1. Mn at the fcc Rh Σ7 (321)[-111] symmetric tilt GB, most favorable segregation site, 1 solute per 0.81 nm²: r2SCAN shortest Mn-Rh distance from the solute 2.67 angstrom, Q_Bader(Mn solute) 0.91 e, on-site moment of the Mn solute by Hirshfeld population analysis 3.72 Bohr magnetons, manganese solute atomic volume from Voronoi analysis 13.9 Å^3
2. Cl-covered Pt(111) (0.9 Cl atoms per nm² on the terrace), etch step *PtCl3 + *Cl → PtCl4(g) (the Pt is an adatom, and takes Cl from the terrace), lateral cell area of 1.07 nm²: RPBE//r²SCAN+rVV10 (remark: not checked against measurements; its electronic state is in doubt; the open-shell product is less sure) ΔE_rxn including desorption of the products 2.34 eV, desorption energy of the volatile product 2.07 eV, desorption energy of the gaseous product from its lowest adsorbed form found 2.14 eV
3. 52.2°-misoriented bicrystal of CsCl-type IrAl with Al replaced by Ir at the asymmetric Σ75 (3 -4 0)/(2 -11 10) interface, most favorable arrangement found at an antisite density of 5.95 nm⁻²: LAK + Landauer transport (remark: the same calculation in r2SCAN missed its lab check on pure metals' clean boundaries; includes any change in the boundary's own structure; may not be converged) impurity-induced excess boundary resistance (resistance × area) -0.1 fΩ m²
4. Lu2Pd2Pb (P4/mbm, No. 127), r2SCAN-optimized geometry: r²SCAN + SOC + Boltzmann transport with a constant mean free path (remark: the same calculation in r2SCAN missed its lab check) apparent charge-carrier density from the modulus of the mean Hall constant at 295 K 5.14 ×10²² cm⁻³, Hall mobility at 295 K normalized to a 1 nm mean free path 0.768 cm2/V·s